DFT results

Compound & Symmetry & Functional & Remark & Result \\
\hline
2H-MoS2 & P6_3/mmc & r2SCAN+rVV10 & - & percent expansion of the a axis for 1% volume expansion 0.07; percent c-axis strain at 1% volumetric strain 0.85 \\
wurtzite SiC & - & r²SCAN & - & percent expansion of the a axis for 1% volume expansion 0.33; percent c-axis strain at 1% volumetric strain 0.34 \\
NiZnF4 & Cmmm & r2SCAN+U & - & rms vibrational amplitude of zinc along a single axis at T = 0 K 0.041 Å; rms vibrational amplitude of nickel along a single axis at T = 0 K 0.040 Å; rms vibrational amplitude of fluorine along a single axis at T = 0 K 0.061 Å \\
YBS3 & P2_1/c & r²SCAN & without LO-TO splitting & ω_max(Γ) 879 cm^-1 \\